First-principles data

Within MS-PBEl, Li2BaBiP in I4mm is found to have a formation energy of -0.74 eV/atom.
Within r2SCAN+rVV10, MgZnZr6O2 in Fm-3m is found to have a formation energy of -1.18 eV/atom.
AlIn3P3Sb in Pm was studied in HSE06, where its formation energy equals -0.34 eV/atom.
Within SevenNet-0 (machine-learned potential), NaRbSeO4 in I-4 is found to have a formation energy of -1.39 eV/atom.
Ga2Al2As2PSb in P2 was studied in PBEsol, where its formation energy equals -0.30 eV/atom.
Within LDA, SiCO4 in C2221 is found to have a formation energy of -2.17 eV/atom.
RbNbTe3 in Cmc21 was studied in r2SCAN, where its formation energy equals -0.76 eV/atom.
Within SG4, InAlSe2 in C2/c is found to have a formation energy of -0.61 eV/atom.
Within r2SCAN+SOC, Ti2GaP in Cmcm (remark: doubtful: it includes the strain energy of another functional's geometry) is found to have a formation energy of -0.89 eV/atom.
Within RPA@r2SCAN, Ta2Pt in I4/mmm is found to have a formation energy of -0.44 eV/atom.
Hf2Nb2Ga in I4/mmm was studied in OFR2, where its formation energy equals -0.23 eV/atom.
Within HSE06, ScLaAl2Si2 in P-3m1 is found to have a formation energy of -0.61 eV/atom.